Calculated properties

ωB97M-V//ωB97X-D3(BJ) run on gas-phase dissociative electron attachment e⁻ + LiCp → Li + Cp⁻ (remark: not checked against measurements) finished: 0 K thermochemical limit for the reaction = 1.92 eV
r2SCAN+rVV10 run on 5-layer stack of WSe2 in AbA BcB CaC AcA CaC stacking, bottom-up stacking notation, uppercase anions (remark: not checked against measurements) finished: layer-layer binding energy per vdW interface = 22.21 meV/Å^2, electrostatic potential offset between vacuum plateaus (top minus bottom) = -96.4 mV, P_2D (out of plane, positive upward) = -0.854 pC/m
r2SCAN with a full core hole run on amorphous In-Ga-Zn oxide (In:Ga:Zn = 3:1:1), O atom (neighbours In at 2.11 Å (which has 6 O), In at 2.13 Å (6 O), In at 2.14 Å (6 O), In at 2.40 Å (6 O)), defect-free, quenched sample 3, 1 eV broadening, energy scale calibrated to ZnO's measured peak (remark: not checked against measurements; a learned potential made the glass) finished: oxygen K-edge photoabsorption cross section at peak 1 of 2 = 0.99 Mb, oxygen K-edge photoabsorption cross section at peak 2 of 2 = 0.96 Mb
DFT-PBEsol run on beta-RhBi2, relaxed using the r2SCAN functional, a the shortest axis and c the longest (remark: without dispersion, so weakly bound layers or chains may lie too far apart) finished: ρλ product (constant mean free path, from the direction-averaged conductivity) = 67.1 ×10⁻¹⁶ Ω m²
rev-vdW-DF2 run on adlayer of CH3O on the Si termination of CoSi2(111), surface cell area 1.12 nm² (remark: not checked against measurements; the surface itself rearranges; at best metastable in rev-vdW-DF2; may be far too high, as forms that rebuild the surface were set aside) finished: adlayer energy of formation normalized per adsorbate, 13.5 adsorbates per nm², reference gases CH4, H2O and H2 = 1.16 eV
transition-state theory on RPBE//r2SCAN+rVV10 run on α-cristobalite SiO2(101) with 4.9 Q3 silanols per nm², etch step (*O)SiF3 + H2O(g) → *OH + SiF3(OH)(g) (H2O breaking the last Si-O back bond; once the site has reacted with 2 HF), 1.63 nm² surface cell (remark: r2SCAN+rVV10 missed its lab check on barriers) finished: log10 of the rate of passing over the activation barrier in s⁻¹ per available site, gas reactant at 1 Torr, 25 °C = -17.2, log10 of the rate of passing over the activation barrier in s⁻¹ per available site, gas reactant at 1 Torr, 250 °C = -9.1, log10 of the rate of passing over the activation barrier in s⁻¹ per available site, gas reactant at 1 Torr, 600 °C = -4.7, log10(k/s⁻¹) from the adsorbed state at 25 °C = -9.3, log10(k/s⁻¹) from the adsorbed state at 250 °C = 0.1
ωB97M-V//ωB97X-D3(BJ) run on gas-phase dissociative electron attachment e⁻ + SiF3(dmp) → SiF2(dmp)⁻ (rearranged) + F, dmp: 3-dimethylaminopropyl (remark: not checked against measurements) finished: 0 K thermochemical limit for the reaction = 5.50 eV
RPA@r2SCAN on r2SCAN+rVV10 geometries run on hexagonal layered AlN with the atomic layers fixed flat, ε_xx = ε_yy = +2% referred to the wurtzite phase's (0001) plane (remark: not checked against measurements) finished: total energy difference with respect to the wurtzite-phase film = 287.3 meV per formula unit
r2SCAN+rVV10 run on wurtzite-type AlN with calcium substituted on 4.17% and vanadium on 2.08% of the cation sites, σ = 0, monodomain, single SQS configuration, Al45Ca2VN48 (remark: this method missed its lab check) finished: piezoelectric strain coefficient d33 = 6.1 pm/V, piezoelectric strain coefficient d31 = -2.5 pm/V, piezoelectric strain coefficient d15 = -2.8 pm/V, effective piezoelectric coefficient d33,f of a clamped film along c = 4.48 pm/V
DFT-r2SCAN run on a-InGaZnO4 cooled at a rate of 3 × 10¹² K/s, O atom (bonded to 2 In and 2 Zn; 3.67 Å from the defect) at an O vacancy holding one H (charge -1; as H on metal; the missing O was bonded to 3 In; nearest metals In at 1.6 Å, In at 2.1 Å, In at 2.2 Å, Ga at 2.9 Å and Ga at 3.5 Å) (remark: not checked against measurements; a learned potential made the glass; metals trap two of the electrons, and in HSE06 such forms are almost never as stable as charge +1; without the cell's charged background, about 0.2 eV higher per unit of positive charge; with the core hole its sign may differ) finished: initial-state O 1s core-level binding energy shift relative to the O average in the defect-free film = 0.42 eV, ΔE_B(O 1s, initial state) with respect to the same site in the defect-free cell = 0.09 eV
RPBE//rev-vdW-DF2 run on dissociation of Ta(CH3)3Cl* into Ta(CH3)3* and Cl* on N-terminated ε-TaN(10-11) (remark: this method puts whole depositions too far uphill) finished: reaction energy relative to isolated adsorbed species, without coadsorbate interactions = -0.42 eV
scalar-relativistic MP2 run on isolated neutral Ca–Xe atom pair, lowest-energy electronic solution found, vs. two non-interacting atoms (remark: not checked against measurements) finished: pair potential V(r) at r = 0.25 Å = 11010.3 eV, pair potential V(r) at r = 0.3 Å = 7141.6 eV, pair potential V(r) at r = 0.35 Å = 4825.2 eV, pair potential V(r) at r = 0.4 Å = 3398.8 eV, pair potential V(r) at r = 0.45 Å = 2481.6 eV, pair potential V(r) at r = 0.5 Å = 1858.1 eV